Task: estimate the DFT-r2SCAN result for the (11-2) surface of CeTeO5 [C2/c].
Answer: ionization potential (IP) 7.09 eV

Q: What does DFT-r2SCAN give for the (010) face of LiGaSe2 (lithium gallium selenide) [Pna2_1]?
A: The ionization potential (IP) is 6.31 eV.

Task: estimate the DFT-r2SCAN result for delta-strontium metasilicate (001).
Answer: ionization potential (IP) 5.54 eV

Q: What does DFT-r2SCAN give for the (110) face of Ca2Nb2O7 (calcium pyroniobate) [C2/m]?
A: The ionization potential (IP) is 6.92 eV.